Computed values

ordered Ga0.2Al0.8N in #87 / GW (G0W0 from r2SCAN) / computed energy band gap 5.17 eV
LuScIn2N4 in P2/m / DFT-PBEsol / directionally averaged hole effective mass (harmonic mean) 0.396 m_0 / Voigt–Reuss–Hill shear modulus 103.7 GPa / Hill-averaged Young's modulus 262.9 GPa / ν_VRH 0.268 / longitudinal sound velocity vl (polycrystalline) 6.211 km s⁻¹